Calculated properties

rhombohedral Bi2 K2 Na2 Zn1 (space group R-3m)
functional: PBE0
theoretical energy gap: 1.45 eV